Computed values

1. GeSb₂S₄ (R3m), at 3 GPa: rVV10 lowest q = 0 optical phonon frequency ν_opt (minus sign if imaginary) 51.54 cm-1